Computed values

[DFT (r2SCAN)] U₂Nb [P6/mmm], NM calculation: average volume per atom = 19 Å3/atom
[DFT (r2SCAN)] PbZn2O4 [Imma], (110) surface (remark: may be polar): surface energy σ = 1.1 J m-2